DFT results

Q: What does PBEsol give for the point defect Co_Ni (site 2 of 5) in tetragonal Fe3 Mn1 Ni12 [P4/mmm, tetragonal] (4.17% Co-doped)?
A: The mean density of states in a window of roughly ±0.4 eV centred on EF is 0.877 states/eV per atom, the spin polarisation of the electronic states near the Fermi level is -35.80 %, the net spin magnetization integrated over the cell is 38.79 μ_B and the largest atomic spin magnetic moment is 2.990 μ_B.

Q: What does PBEsol give for the point defect Bi_S (site 2 of 2) in trigonal S1 Se1 Te1 Zn3 [P3m1, trigonal] (1 in every 6 substituted) (remark: doubtful: the moment doesn't fit the electron count, so bands are partly filled on this k-mesh)?
A: The calculated largest energy gap near the Fermi level is 0.607 eV and the calculated HOMO-LUMO energy gap ΔEHL is 0.000 eV.

Q: What does PBE+D3(BJ) give for the neutral point defect H_i in hexagonal Hf1 S2 [P63mc, hexagonal] (simulation box of 24 atoms)?
A: The displacement d_max of the most displaced host atom is 0.101 Å.

Task: estimate the PBEsol result for the (100) surface of MnP-type IrSi [Pnma] (5.5 Å film).
Answer: calculated E_gap 0.00 eV

Task: estimate the PBE result for ZrTi3O8 [I-42m].
Answer: ε∞ (isotropic average) 7.067

Q: What does PBEsol give for the trigonal Mg2 S3 Zn1 (11-20) surface [P-3m1, trigonal] (5.4-Å-thick slab)?
A: The conduction band minimum below the vacuum level is 4.39 eV.

Q: What does AM05 give for Zr substituting for Hf in Hf2CN [R-3m] (1 in 14) (remark: doubtful: it includes the strain energy of another functional's geometry)?
A: The ΔE_sub is 0.16 eV.

Task: estimate the PBE+D3(BJ) result for a two-dimensional crystal of trigonal S1 Se1 Zr1 [P3m1, trigonal] (thickness of 3 layers).
Answer: cleavage energy 0.45 J m-2

Task: estimate the r2SCAN result for a two-dimensional crystal of Br1 Cl3 N4 Zr4.
Answer: lattice parameter a 7.119 Å, lattice parameter b 8.248 Å and distance between the outermost atomic planes 5.821 Å

Q: What does PBEsol give for the point defect Al_Sn in hexagonal Fe3 Sn1 [P63/mmc, hexagonal] (1 in every 6 substituted)?
A: The lattice parameter a is 5.303 Å, the c is 4.239 Å, the mean dopant–neighbour distance over the 12 closest atoms is 2.623 Å and the volumetric strain based on volume per atom is -2.090 %.

Task: estimate the r2SCAN result for a neutral Ir vacancy in IrCo3Si4 [R3] (32-atom cell).
Answer: mean outward NN displacement Δr around the defect -0.095 Å and displacement d_max of the most displaced host atom 0.171 Å

Task: estimate the LDA result for monoclinic Cd1 Cl4 Mn1 [C2/m, monoclinic] (remark: doubtful).
Answer: CBM effective mass 1.86 m_0

Task: estimate the PBEsol result for TiGe2O6 [C2/c].
Answer: volume per atom 13.0 Å3/atom

Q: What does PBEsol give for orthorhombic Cd1 Li2 O4 Si1 [Pmn21, orthorhombic] (remark: doubtful)?
A: The reciprocal of the direction-averaged inverse hole effective mass is 1.948 m_0.

Q: What does LDA give for a sheet of Pd3P2S8 [P-3m1] (1 layer)?
A: The CBM effective mass is 1.71 m_0.

Task: estimate the PBE result for the hexagonal N3 Ta2 W1 (10-10) surface [P-62m, hexagonal] (17.9-Å-thick slab).
Answer: mean density of states in a window of roughly ±0.2 eV centred on EF 0.420 states/eV per atom